Simulation summary

According to HSE06 on r²SCAN geometries, an In atom (bonded to 5 O; to 6 O without the defect; 2.80 Å from the defect) at an O vacancy (charge +2; the missing O was bonded to 4 In and 1 Zn; nearest metals Zn at 2.2 Å, In at 2.5 Å, In at 2.6 Å, In at 2.7 Å and In at 2.8 Å) in amorphous In-Zn oxide (In:Zn = 5:1) (remark: such values missed their lab check, which had only other elements; a learned potential made the glass; the sign means little, as η is near 1) has a C_Q(¹¹⁵In) of 212 MHz.
At the r²SCAN with semicore states level, an In atom (bonded to 6 O at 2.09 to 2.34 Å) in a-InGaZnO₄ cooled at a rate of 3 × 10¹² K/s (quenched structure 5, no defects) (remark: such values missed their lab check, which had only other elements; a learned potential made the glass; the sign means little, as η is near 1) shows a C_Q(¹¹⁵In) of 117 MHz.
According to HSE06 on r²SCAN geometries, an In atom (bonded to 6 O at 2.09 to 2.31 Å) in amorphous In-Ga-Zn oxide (In:Ga:Zn = 1:1:2) (defect-free, quenched sample 3) (remark: such values missed their lab check, which had only other elements; a learned potential made the glass) has a C_Q(¹¹⁵In) of -214 MHz.
At the r2SCAN level, an In atom (bonded to 6 O; to 5 O without the defect; 3.72 Å from the defect) at interstitial H (charge -1; as H on metal; nearest metals Ga at 1.6 Å, In at 2.7 Å, Zn at 2.8 Å, In at 3.1 Å and Ga at 3.5 Å) in amorphous multicomponent oxide with In, Ga and Zn cations in a mole ratio of 2:2:1 (remark: such values missed their lab check, which had only other elements; a learned potential made the glass; usually not the lowest form at this charge; includes a lasting rearrangement of the glass; the sign means little, as η is near 1) shows a C_Q(¹¹⁵In) of -159 MHz and a η (EFG) of 0.95.
According to LAK on r²SCAN geometries, an In atom (bonded to 6 O; 3.67 Å from the defect) at interstitial H (charge -1; as H on metal; nearest metals Zn at 1.6 Å, In at 2.1 Å, In at 2.9 Å, In at 3.0 Å and In at 3.1 Å) in amorphous multicomponent oxide with In, Ga and Zn cations in a mole ratio of 4:2:3 (remark: such values missed their lab check, which had only other elements; a learned potential made the glass; usually not the lowest form at this charge) has a C_Q(¹¹⁵In) of -174 MHz.
At the HSE06 on r²SCAN geometries level, an In atom (bonded to 5 O; to 6 O without the defect; 2.46 Å from the defect) at an O vacancy holding two H (charge 0; as two H on metals; the missing O was bonded to 1 In and 2 Ga; nearest metals Ga at 2.1 Å, Ga at 2.4 Å, In at 2.5 Å, Ga at 2.9 Å and Ga at 3.3 Å) in amorphous multicomponent oxide with In, Ga and Zn cations in a mole ratio of 1:4:1 (remark: such values missed their lab check, which had only other elements; a learned potential made the glass) shows a C_Q(¹¹⁵In) of 279 MHz.
At the r2SCAN level, an In atom (bonded to 6 O; to 5 O without the defect; 2.62 Å from the defect) at interstitial H (charge -1; as a hydroxyl; nearest metals In at 2.4 Å, In at 2.6 Å, Zn at 2.6 Å, In at 2.6 Å and In at 3.3 Å) in amorphous multicomponent oxide with In, Ga and Zn cations in a mole ratio of 2:1:1 (remark: such values missed their lab check, which had only other elements; a learned potential made the glass; it may ionize in a larger cell; metals trap two of the electrons, and in HSE06 such forms are almost never as stable as charge +1) shows a C_Q(¹¹⁵In) of -121 MHz and a η (EFG) of 0.75.
At the LAK on r²SCAN geometries level, an In atom (with a share of the trapped electrons; neighbours O at 2.04, 2.14, 2.17 and 2.21 Å; nearest metal In at 3.14 Å; 1.96 Å from the defect) at an O vacancy (charge 0; the missing O was bonded to 4 In; nearest metals In at 1.6 Å, In at 2.0 Å, In at 2.2 Å, In at 2.6 Å and Ga at 3.7 Å) in amorphous multicomponent oxide with In, Ga and Zn cations in a mole ratio of 4:1:1 (remark: such values missed their lab check, which had only other elements; a learned potential made the glass; it may ionize in a larger cell) shows a C_Q(¹¹⁵In) of -280 MHz and a η (EFG) of 0.10.
According to r2SCAN, an In atom (bonded to 6 O; 2.72 Å from the defect) (the lower in coupling of 2 such) at interstitial H (charge +1; as a hydroxyl; nearest metals In at 2.7 Å, In at 2.7 Å, In at 2.7 Å, In at 2.8 Å and In at 2.9 Å) in non-crystalline In₂O₃ (remark: such values missed their lab check, which had only other elements; a learned potential made the glass; the sign means little, as η is near 1) has a C_Q(¹¹⁵In) of -164 MHz and a η (EFG) of 0.98.
According to LAK on r²SCAN geometries, an In atom (with a share of the trapped electrons; neighbours O at 2.16, 2.17, 2.18, 2.23 and 2.33 Å; nearest metal In at 3.15 Å; 2.03 Å from the defect) at an O vacancy (charge 0; the missing O was bonded to 3 In; nearest metals In at 1.9 Å, In at 2.0 Å, In at 2.3 Å, In at 3.5 Å and In at 3.8 Å) in amorphous multicomponent oxide with In, Ga and Zn cations in a mole ratio of 10:1:1 (remark: such values missed their lab check, which had only other elements; a learned potential made the glass; it may ionize in a larger cell) has a C_Q(¹¹⁵In) of 69 MHz and a η (EFG) of 0.51.
According to HSE06 on r²SCAN geometries, an In atom (bonded to 6 O; 3.98 Å from the defect) at an O vacancy (charge 0; the missing O was bonded to 1 In, 1 Ga and 2 Zn; nearest metals Ga at 1.7 Å, Zn at 1.8 Å, Zn at 1.9 Å, In at 2.6 Å and Ga at 3.3 Å) in amorphous multicomponent oxide with In, Ga and Zn cations in a mole ratio of 3:1:2 (remark: such values missed their lab check, which had only other elements; a learned potential made the glass) has a C_Q(¹¹⁵In) of 294 MHz.
At the r²SCAN with semicore states level, an In atom (bonded to 6 O at 2.05 to 2.42 Å) in a-In-Zn-O (cation ratio In:Zn = 2:1) (quenched structure 1, no defects) (remark: such values missed their lab check, which had only other elements; a learned potential made the glass) shows a C_Q(¹¹⁵In) of -344 MHz.
According to LAK on r²SCAN geometries, an In atom (neighbours O at 2.08, 2.12, 2.14, 2.21 and 2.28 Å; nearest metal Zn at 3.05 Å; 3.85 Å from the defect) at interstitial H (charge +1; as a hydroxyl; nearest metals Ga at 2.3 Å, Zn at 2.4 Å, Ga at 2.5 Å, Ga at 2.9 Å and In at 3.3 Å) in amorphous multicomponent oxide with In, Ga and Zn cations in a mole ratio of 2:1:2 (remark: such values missed their lab check, which had only other elements; a learned potential made the glass; includes a lasting rearrangement of the glass) has a C_Q(¹¹⁵In) of -157 MHz and a η (EFG) of 0.75.
According to HSE06 on r²SCAN geometries, an In atom (bonded to 6 O; 2.73 Å from the defect) at an O vacancy holding two H (charge +2; as one H on metal and a hydroxyl; the missing O was bonded to 3 In and 1 Zn; nearest metals In at 2.0 Å, In at 2.5 Å, In at 2.6 Å, Zn at 2.6 Å and In at 3.6 Å) in amorphous multicomponent oxide with In, Ga and Zn cations in a mole ratio of 5:1:3 (remark: such values missed their lab check, which had only other elements; a learned potential made the glass) has a C_Q(¹¹⁵In) of -188 MHz.
According to r²SCAN with semicore states, an In atom (bonded to 5 O at 2.04 to 2.26 Å) in amorphous multicomponent oxide with In, Ga and Zn cations in a mole ratio of 1:1:4 (quenched structure 2, no defects) (remark: such values missed their lab check, which had only other elements; a learned potential made the glass) has a C_Q(¹¹⁵In) of -284 MHz.
According to r2SCAN, an In atom (bonded to 7 O; to 6 O without the defect; 2.63 Å from the defect) at interstitial H (charge -1; as a hydroxyl; nearest metals Zn at 2.4 Å, Zn at 2.5 Å, Zn at 2.5 Å, Zn at 2.5 Å and Zn at 2.6 Å) in a-In-Zn-O (cation ratio In:Zn = 1:5) (remark: such values missed their lab check, which had only other elements; a learned potential made the glass; it may ionize in a larger cell; metals trap two of the electrons, and in HSE06 such forms are almost never as stable as charge +1; the sign means little, as η is near 1) has a C_Q(¹¹⁵In) of -119 MHz and a η (EFG) of 0.94.
At the LAK on r²SCAN geometries level, an In atom (bonded to 6 O at 2.06 to 2.31 Å) in amorphous multicomponent oxide with In, Ga and Zn cations in a mole ratio of 3:1:1 (quenched structure 2, no defects) (remark: such values missed their lab check, which had only other elements; a learned potential made the glass) shows a C_Q(¹¹⁵In) of 81 MHz.
According to LAK on r²SCAN geometries, an In atom (bonded to 5 O and 1 H; to 6 O without the defect; 1.74 Å from the defect) at interstitial H (charge -1; as H on metal; nearest metals Ga at 1.7 Å, In at 1.7 Å, Ga at 2.6 Å, In at 2.9 Å and In at 3.4 Å) in a-In-Ga-O (cation ratio In:Ga = 3:1) (remark: such values missed their lab check, which had only other elements; a learned potential made the glass; usually not the lowest form at this charge; includes a lasting rearrangement of the glass) has a C_Q(¹¹⁵In) of -245 MHz.
At the LAK on r²SCAN geometries level, an In atom (bonded to 5 O; 3.77 Å from the defect) at an O vacancy holding one H (charge +1; as H on metal; the missing O was bonded to 1 In and 3 Ga; nearest metals Ga at 2.0 Å, In at 2.3 Å, Ga at 2.4 Å, Ga at 2.9 Å and In at 3.6 Å) in amorphous In-Ga oxide (In:Ga = 1:5) (remark: such values missed their lab check, which had only other elements; a learned potential made the glass) shows a C_Q(¹¹⁵In) of 290 MHz.
At the r2SCAN level, an In atom (bonded to 5 O; 2.56 Å from the defect) at interstitial H (charge +1; as a hydroxyl; nearest metals Ga at 2.4 Å, In at 2.6 Å, In at 2.7 Å, In at 2.9 Å and In at 3.0 Å) in amorphous multicomponent oxide with In, Ga and Zn cations in a mole ratio of 1:2:1 (remark: such values missed their lab check, which had only other elements; a learned potential made the glass) shows a C_Q(¹¹⁵In) of -276 MHz and a η (EFG) of 0.53.
According to HSE06 on r²SCAN geometries, an In atom (bonded to 4 O; 3.64 Å from the defect) at an O vacancy holding one H (charge -1; as H on metal; the missing O was bonded to 3 In; nearest metals In at 1.6 Å, In at 2.1 Å, Ga at 3.1 Å, In at 3.5 Å and In at 3.6 Å) in amorphous In-Ga oxide (In:Ga = 1:1) (remark: such values missed their lab check, which had only other elements; a learned potential made the glass; it may ionize in a larger cell; metals trap two of the electrons, and in HSE06 such forms are almost never as stable as charge +1) has a C_Q(¹¹⁵In) of -336 MHz.
At the r2SCAN level, an In atom (bonded to 6 O; 2.61 Å from the defect) at interstitial H (charge +1; as a hydroxyl; nearest metals Zn at 2.5 Å, In at 2.6 Å, In at 2.6 Å, Zn at 2.6 Å and Zn at 2.9 Å) in amorphous In-Zn oxide (In:Zn = 1:1) (remark: such values missed their lab check, which had only other elements; a learned potential made the glass; includes a lasting rearrangement of the glass) shows a C_Q(¹¹⁵In) of -181 MHz and a η (EFG) of 0.28.
At the LAK on r²SCAN geometries level, an In atom (bonded to 5 O; 3.64 Å from the defect) at an O vacancy (charge 0; the missing O was bonded to 4 In; nearest metals In at 1.9 Å, In at 2.1 Å, In at 2.2 Å, Ga at 3.3 Å and In at 3.6 Å) in amorphous In-Ga oxide (In:Ga = 1:2) (remark: such values missed their lab check, which had only other elements; a learned potential made the glass) shows a C_Q(¹¹⁵In) of 111 MHz.
At the r2SCAN level, an In atom (bonded to 6 O at 2.15 to 2.22 Å) in a-In-Zn-O (cation ratio In:Zn = 1:3) (quenched structure 1, no defects) (remark: such values missed their lab check, which had only other elements; a learned potential made the glass) shows a C_Q(¹¹⁵In) of 78 MHz and a η (EFG) of 0.32.
At the LAK on r²SCAN geometries level, an In atom (bonded to 6 O; 3.85 Å from the defect) at an O vacancy holding one H (charge -1; as H on metal; the missing O was bonded to 3 In and 1 Ga; nearest metals In at 1.7 Å, Ga at 2.2 Å, In at 2.2 Å, Ga at 2.5 Å and Ga at 3.5 Å) in a-In-Ga-O (cation ratio In:Ga = 2:1) (remark: such values missed their lab check, which had only other elements; a learned potential made the glass; metals trap two of the electrons, and in HSE06 such forms are almost never as stable as charge +1) shows a C_Q(¹¹⁵In) of 117 MHz.
According to LAK on r²SCAN geometries, an In atom (bonded to 5 O and 1 H; to 6 O without the defect; 2.00 Å from the defect) at an O vacancy holding two H (charge +2; as one H on metal and a hydroxyl; the missing O was bonded to 2 In and 1 Ga; nearest metals Ga at 1.9 Å, In at 2.1 Å, In at 2.2 Å, Ga at 3.2 Å and Ga at 3.2 Å) in amorphous multicomponent oxide with In, Ga and Zn cations in a mole ratio of 1:3:2 (remark: such values missed their lab check, which had only other elements; a learned potential made the glass; the sign means little, as η is near 1) has a C_Q(¹¹⁵In) of -177 MHz.
At the LAK on r²SCAN geometries level, an In atom (bonded to 5 O; to 6 O without the defect; 2.59 Å from the defect) at an O vacancy (charge +2; the missing O was bonded to 4 In; nearest metals In at 2.4 Å, In at 2.6 Å, In at 2.6 Å, In at 2.7 Å and Ga at 3.8 Å) in amorphous In-Ga-Zn oxide (In:Ga:Zn = 3:2:1) (remark: such values missed their lab check, which had only other elements; a learned potential made the glass) shows a C_Q(¹¹⁵In) of -314 MHz.